crystal  symmetry  system  measured  theory  result
AlHg₂CuTe₄(010) surface  #31  -  -  r²SCAN  surface energy 0.16 J/m²
MgBe2Se3  Cc  (010) surface  -  the study of adsorption in HSE06+D4 (starting from r2SCAN+rVV10's structures)  adsorption energy of O by HSE06+D4 1.20 eV; adsorption energy of S by HSE06+D4 0.33 eV; adsorption energy of O less that of S by HSE06+D4 0.872 eV
tetragonal Pt₂Si(001) surface  -  -  Pt2Si (I4/mmm): work function 5.6 eV  RPBE  work function 4.92 eV
Li4Sr3Si2N6  C2/m  -  -  r2SCAN+rVV10  density 3.95 g/cm³; energy above competing phases -22 meV/atom; cohesive energy 4.50 eV/atom